- Co4Pt4NiRh5 in Pm: DFT-r2SCAN (remark: doubtful: it includes the strain energy of another functional's geometry) energy of mixing from Co2Pt2Ni3 and Co2Pt2Rh3 in the R3m structure -3.039 meV/atom